[r2SCAN meta-GGA] hexagonal Ag2CuIn3La3 (P-62m, No. 189): density of states at the Fermi level = 0.62 per eV per atom